compound	space group	theory	remark	result
P2/c YTaO4(001) on P42/nmc HfO2(100)	-	r2SCAN+rVV10 with HSE06 band edges	-	ΔEv (film relative to the substrate) -0.851 eV; ΔEc (film relative to the substrate) -1.52 eV
trigonal Nb₂LuRb₃O₈	P-3m1	r2SCAN meta-GGA	-	theoretical bandgap energy 4.94 eV
tetragonal ZrH₂(101) on top of tetragonal SnF₄(001)	-	r2SCAN+rVV10 with HSE06 band edges	this method failed a lab check: a barrier's change between two metals on one substrate	Schottky barrier to the conduction band 0.0761 eV; Schottky barrier to the valence band 5.47 eV
cubic InAs(110) covered by β-PbF₂(110)	-	r2SCAN+rVV10 with HSE06 band edges	-	ΔEv (film relative to the substrate) -3.07 eV; ΔEc (film relative to the substrate) 2.06 eV
PbI₂ monolayer/In(101) interface	-	r2SCAN+rVV10	-	unrelaxed work of adhesion 0.247 J m-2; interlayer distance 3.57 Å; WF of the contact 3.95 eV; vacuum level with the sheet relative to that without it -0.0598 eV
antiperovskite Ti₃AlN(100)/cubic KMgF₃(100) stack	-	r2SCAN+rVV10	-	shortest distance across the interface 2.10 Å; dipole potential step across the interface 1.78 eV
L12 Al₃Zr	Pm-3m	r2SCAN meta-GGA	-	bulk modulus 111 GPa
R-3m Sr3V2O8(0001) on P4mm BaTiO3(100)	-	r2SCAN+rVV10 with HSE06 band edges	-	ΔEv (film relative to the substrate) -0.493 eV; ΔEc (film relative to the substrate) 1.46 eV
Pm-3m PrCd(100) on Fm-3m Ar(100)	-	r2SCAN+rVV10	this method failed a lab check: work of separation	ideal work of separation (W_sep) 0.0885 J m-2
Pm-3m TiTc(100) on Fm-3m GeTe(100)	-	r2SCAN+rVV10 with HSE06 band edges	this method failed a lab check: a barrier's change between two metals on one substrate	Schottky barrier to the conduction band -0.134 eV; Schottky barrier to the valence band 0.416 eV
Ta3N	C2/m	r2SCAN meta-GGA	-	magnetic moment 0.00 μB per atom
GaN/In0.125Al0.875N on AlN(0001)	-	HSE06 + spin-orbit coupling	this method failed a lab check: barrier for holes	ΔEv (first layer relative to the second layer) 0.542 eV
cubic Li₂Te(110)/tetragonal CdZnTe₂(100) [zincblende (110)] stack	-	r2SCAN+rVV10	-	ideal work of separation (W_sep) 0.780 J m-2; shortest distance across the interface 2.78 Å; dipole potential step across the interface -0.539 eV
chalcopyrite CuAlTe₂(110)/cubic CuI(110) stack	-	r2SCAN+rVV10	-	ideal work of separation (W_sep) 0.721 J m-2; shortest distance across the interface 2.50 Å; dipole potential step across the interface 0.314 eV
Hf6RuSb2	P-62m	r2SCAN meta-GGA	-	volume 21.0 Å^3/atom
Nb(110) on MgO(001) (rock salt structure)	-	r2SCAN+rVV10 with HSE06 band edges	-	Schottky barrier to the conduction band 2.63 eV